Simulation summary

r2SCAN+rVV10 run on H2 adsorbed on bare Al(111), coverage 0.91 per nm², intact finished: work function change on adsorption = -0.01 eV